First-principles data

Cs8Ta5V3N16(111) surface (space group P-43m)
functional: DFT (r2SCAN)
remark: may be polar
E_surf: 1.22 J m-2

Lu2AgGa(111) surface (space group Fm-3m)
functional: DFT (r2SCAN)
E_surf: 1.33 J m-2